Simulation summary

When CrTa5 (100) (Cmmm) (9.2 Å thin film) is calculated with r2SCAN+rVV10, the electronic density of states near the Fermi level (within about 0.2 eV) is 1.126 states/eV per atom.
When PdSbZr (001) (Pnma) (7.9 Å thin film) is calculated with PBEsol, the electronic density of states near the Fermi level (within about 0.2 eV) is 0.747 states/eV per atom.
We ran PBEsol on a (110) film of CaScAu4 (about 10 Å thick, with Cu for the outermost Au) and found that its electronic density of states near the Fermi level (within about 0.2 eV) is 0.596 states/eV per atom.
We ran LDA on AuNi2Pt3 (110) (P4/mmm) (7.7 Å thin film) and found that its electronic density of states near the Fermi level (within about 0.2 eV) is 1.508 states/eV per atom, its spin polarization near the Fermi level is -49.21 % and its largest atomic spin magnetic moment is 0.761 μB.
We ran HSEsol on the (0001) surface of Mg4PdAu2 (R-3m) (7.3 Å film) (remark: doubtful) and found that its electronic density of states near the Fermi level (within about 0.2 eV) is 0.354 states/eV per atom.
We ran PBEsol on AuFePt2 (11-20) (R-3m) (5.5 Å thin film) and found that its electronic density of states near the Fermi level (within about 0.2 eV) is 0.768 states/eV per atom, its spin polarization near the Fermi level is -38.60 % and its largest atomic spin magnetic moment is 3.161 μB.
When the (101) surface of MgTi (P4/nmm) (10.9 Å film) is calculated with r2SCAN+rVV10, the electronic density of states near the Fermi level (within about 0.2 eV) is 0.676 states/eV per atom.
When a film, in (101) orientation, of CuIrRu (thickness t ≈ 10 Å) is calculated with r2SCAN, the electronic density of states near the Fermi level (within about 0.2 eV) is 0.935 states/eV per atom.
We ran PBEsol on As2Np (100) (P4/nmm) (7.8 Å thin film) and found that its electronic density of states near the Fermi level (within about 0.2 eV) is 2.409 states/eV per atom, its spin polarization near the Fermi level is 85.21 % and its largest atomic spin magnetic moment is 3.242 μB.
When Ag2Pd (001) (I4/mmm) (5.9 Å thin film) is calculated with r2SCAN, the electronic density of states near the Fermi level (within about 0.2 eV) is 0.327 states/eV per atom.
We ran HSE03 on InPd2Th2 (P4/mbm) and found that its electronic density of states near the Fermi level (within about 0.2 eV) is 0.642 states/eV per atom.
When Pt7Rh3 (C2/m) is calculated with r2SCAN+SOC, the electronic density of states near the Fermi level (within about 0.2 eV) is 1.605 states/eV per atom.
We ran HSE06 on GeNNiSr (100) (P4/nmm) (5.6 Å thin film) (remark: doubtful) and found that its electronic density of states near the Fermi level (within about 0.2 eV) is 0.315 states/eV per atom.
We ran r2SCAN on Cu2LaY (110) (Fm-3m) (7.5 Å thin film) (remark: doubtful) and found that its electronic density of states near the Fermi level (within about 0.2 eV) is 0.915 states/eV per atom.
When Ge2HfNi2 (I4/mmm) is calculated with PBEsol, the electronic density of states near the Fermi level (within about 0.2 eV) is 0.574 states/eV per atom, the arithmetic mean of the Voigt and Reuss shear moduli is 54.41 GPa, the E_VRH is 147.4 GPa, the elastic stiffness c11 is 208.6 GPa, the elastic stiffness c12 is 136.5 GPa and the elastic stiffness c13 is 147.0 GPa.
We ran r2SCAN on MoRhTi3 (001) (Cmcm) (4.4 Å thin film) and found that its electronic density of states near the Fermi level (within about 0.2 eV) is 0.858 states/eV per atom.
When Al3CoSn2Zr3 (P-62m) is calculated with r2SCAN, the electronic density of states near the Fermi level (within about 0.2 eV) is 0.359 states/eV per atom, the spin polarization near the Fermi level is -13.76 % and the largest atomic spin magnetic moment is 1.083 μB.
We ran r2SCAN+SOC on Ag3Cu (11-20) (R-3m) (12.7 Å thin film) and found that its electronic density of states near the Fermi level (within about 0.2 eV) is 0.298 states/eV per atom.
When C2GeInSc4 (11-20) (P-6m2) (4.9 Å thin film) is calculated with PBEsol (remark: doubtful), the electronic density of states near the Fermi level (within about 0.2 eV) is 0.411 states/eV per atom.
When the (110) surface of Hf4C3N (P4/mmm) (9.2 Å film) is calculated with rev-vdW-DF2, the electronic density of states near the Fermi level (within about 0.2 eV) is 0.171 states/eV per atom.
We ran r2SCAN on the (001) surface of Ti7Mn2 (C2/m) (17.9 Å film) and found that its electronic density of states near the Fermi level (within about 0.2 eV) is 1.093 states/eV per atom.
We ran SOGGA on CuGePS (R3m) and found that its electronic density of states near the Fermi level (within about 0.2 eV) is 0.078 states/eV per atom.
When LaZn4 (100) (Cmcm) (6.2 Å thin film) is calculated with r2SCAN (remark: doubtful), the electronic density of states near the Fermi level (within about 0.2 eV) is 0.687 states/eV per atom.
We ran r2SCAN on a film, in (10-10) orientation, of GaSc3 (~11 Å thick, outermost Sc replaced by Ti) and found that its electronic density of states near the Fermi level (within about 0.2 eV) is 0.674 states/eV per atom, its spin polarization near the Fermi level is 34.11 % and its largest atomic spin magnetic moment is 1.829 μB.